{"formula": "substrate-free HfO₂ film 8 cation layers thick, cut parallel to the (111) plane of the monoclinic P21/c crystal", "case": "clean surface", "xc": "one-shot HSE06 on r2SCAN+rVV10 orbitals and geometries", "remark": "not checked against measurements; the k-mesh can miss a band edge", "electron affinity from the bulk CBM, averaged over both surfaces [eV]": 2.38}